{"compound": "thiospinel CoRh2S4", "method": "r²SCAN", "net magnetization [μB/atom]": 0.00}